compound  space group  functional  result  measured
rhombohedral BC8N  R3m  r2SCANh  computed direct gap Eg^dir 6.21 eV; D_calc 3.54 g/cm^3; energy above the lowest-energy combination of other phases 178 meV atom⁻¹  -
chalcopyrite BeP2Sn  -  DFT-HSE06  computed direct gap Eg^dir 1.76 eV  -
orthorhombic O6Pa2Sr  Immm  DFT-HSE06  computed direct gap Eg^dir 4.55 eV  -
CdB2O4  C2/c  DFT-HSE06  computed direct gap Eg^dir 5.63 eV  -
orthorhombic Na2PdSb2  Cmcm  DFT-HSE06  computed direct gap Eg^dir 0.61 eV  -
Th3Pt3Bi4  R3m  DFT-HSE06  computed direct gap Eg^dir 0.76 eV  -
cubic Cl6LiTl2Y  Fm-3m  DFT-HSE06  computed direct gap Eg^dir 5.33 eV  -
tetragonal AgAlTe2  P41212  DFT-HSE06  computed direct gap Eg^dir 2.04 eV  AgAlTe2 (chalcopyrite, I-42d): band gap 2.2 eV